Computed values

At the r2SCAN level, IrRhPt10 (I4/mmm) (-1.5% biaxial strain in the (001) plane) shows a strain perpendicular to the (001) plane of 1.880 %.
At the PBEsol level, TiNi2Si (P6_3/mmc, #194) shows a lowest zone-center optical phonon frequency (negative if imaginary) of 123.0 cm⁻¹, a phonon-limited in-plane resistivity ρab at room temperature of 28.27 micro-ohm cm, a phonon-limited electrical resistivity ρc at room temperature of 72.83 micro-ohm cm, an electron-phonon coupling strength λ of 0.351 and a conduction-electron mean free path at room temperature of 6.416 nm.
At the EAM (force field) level, TaW3 (Immm) (+1% biaxial strain in the (001) plane) shows a lowest zone-center optical phonon frequency (negative if imaginary) of 117.5 cm⁻¹.
According to optB88-vdW, Rh5Sb3 (Cmmm, #65) has an electronic DOS in a window of about ±0.2 eV centered on the Fermi energy of 0.896 states/eV per atom.
At the HSE06 level, Fe3MgSn2 (P6/mmm, #191) shows a net magnetic moment μ of 1.31 μ_B/atom.
At the PET-OMAD-S (machine-learned potential) level, ZrNi5 (Cmmm, #65) (+0.8% [010] uniaxial strain) (remark: without LO-TO splitting) shows a highest phonon wavenumber at q = 0 (without LO–TO splitting) of 263 cm⁻¹.
According to LDA, Nb3In (Cmmm, #65) (remark: doubtful) has a ⟨vF⟩ of 4.316 10⁵ m/s.
At the PBEsol level, TaIr2Ga (I4/mmm, #139) shows a lowest zone-center optical phonon frequency (negative if imaginary) of 110.8 cm⁻¹.
At the r2SCAN level, ordered Cs0.5K0.5TaO3 (Fm-3m, #225) (remark: doubtful: the cell and its end members may not have kept one structure) shows a mixing energy relative to KTaO3 and CsTaO3 in the Pm-3m structure of 16.32 meV/atom.
At the r2SCAN level, Ge3Sn (P-6m2) (remark: metallic, and in good metals electrons carry most of the heat; the lattice part leaves out scattering by electrons, so may be too high) shows a lowest zone-center optical phonon frequency (negative if imaginary) of 38.97 cm⁻¹, an isotropic average of the lattice thermal conductivity tensor at room temperature of 22.39 W/(m K), a lattice contribution to the thermal conductivity normal to the c axis at room temperature of 25.23 W/(m K) and a direction-averaged lattice contribution to the thermal conductivity at room temperature with every element isotopically pure of 24.58 W/(m K).
According to HSE06, V4MoAl (P4/mmm, #123) (at p = 4 GPa) (remark: without LO-TO splitting) has a highest phonon wavenumber at q = 0 (without LO–TO splitting) of 361 cm⁻¹.
According to PBEsol, Sc2SSe2 (Immm, #71) ((001) plane strained biaxially by +1.5%) has a mean atomic volume of 22.7 Å3/atom.
According to MGGAC, ZnGeO3 ilmenite has a computed E_gap of 3.57 eV.
According to BEEF-vdW, ordered Si0.5Sn0.5 (Cm, #8) has an electronic DOS in a window of about ±0.2 eV centered on the Fermi energy of 0.066 states/eV per atom.
According to PBEsol, Ga3Al2Bi4Sb (P1, #1) has a ΔHf of 0.04 eV atom⁻¹.
At the GFN1-xTB (tight binding) level, PtS (P4_2/m, #84) (-4.5% [110] uniaxial strain) (remark: doubtful: the gap is so narrow that the bands may be crossed or inverted) shows a computed smallest valence-to-conduction band gap at the same k-point of 0.191 eV. Measurements on unstrained PtS (P42/mmc) find a band gap of 0.64 eV (thermal gap).
At the PBEsol level, SrHfIrAl (F-43m) shows an extinction coefficient k at 193 nm of 2.295 and a birefringence (ne − no) of 0.000.
At the HSE06 level, Ta2TiAl9 (Fmmm, #69) (remark: doubtful: it includes the strain energy of another functional's geometry) shows a ΔHf of -0.42 eV atom⁻¹.
At the GAM level, MgPd3Pt2 (P-3m1, #164) shows a mean atomic volume of 16.2 Å3/atom.
According to HSE06, ordered Hf0.5Ti2.5WZn2 (I4/mmm, #139) has a computed E_gap of 0.00 eV.
At the PET-OMat-S (machine-learned potential) level, NbVAu2 (P4/mmm, #123) shows a lowest zone-center optical phonon frequency (negative if imaginary) of 66.89 cm⁻¹.
According to r²SCAN0, Rb4GaBr5 (I4, #79) (in the unit cell of K4GaBr5) has a computed smallest valence-to-conduction band gap at the same k-point of 5.197 eV.
According to HSE06, Ba3As3P3N8O6 (P1, #1) has a ΔHf of -1.27 eV atom⁻¹.
At the SevenNet-l3i5 (machine-learned potential) level, MgCd2S2Te (P3m1, #156) ((0001) plane strained biaxially by +1.5%) shows a mean atomic volume of 28.8 Å3/atom.
At the BLYP level, CaZnPtGe2 (I-4m2, #119) shows a ΔHf of -0.57 eV atom⁻¹.
According to HSE06, Pt3AuInSn (P3m1) has an electronic DOS in a window of about ±0.2 eV centered on the Fermi energy of 0.319 states/eV per atom.
According to PBEsol, chalcopyrite BeSnP2 has an elastic stiffness constant C33 of 127.9 GPa, an elastic stiffness constant C44 of 63.20 GPa, a Poisson's ratio from the Hill-averaged bulk and shear moduli of 0.231, a longitudinal acoustic velocity (polycrystalline average) of 6.030 km s⁻¹, a transverse sound velocity vt of the polycrystalline aggregate of 3.568 km s⁻¹ and a θD from the mean sound velocity of 436.9 K.
At the rigid-ion Morse (force field) level, Ba2SrO3 (Cmcm, #63) shows a transverse sound velocity vt of the polycrystalline aggregate of 2.249 km s⁻¹ and a θD from the mean sound velocity of 276.9 K.
At the PBEsol level, Zr4NiCu (I422, #97) (remark: without LO-TO splitting) shows a highest phonon wavenumber at q = 0 (without LO–TO splitting) of 236 cm⁻¹.
According to PET-OMat-S (machine-learned potential), Ti2TaSn (P4/mmm, #123) has a lowest zone-center optical phonon frequency (negative if imaginary) of 121.5 cm⁻¹.
According to PET-MAD-S 1.6+D3(BJ) (machine-learned potential), AcHgO6I (P312, #149) ((10-10) plane strained biaxially by +3%) has a mean atomic volume of 15.7 Å3/atom.
At the AM05 level, Cu3Au-type Pt3Cd shows a mean atomic volume of 15.7 Å3/atom.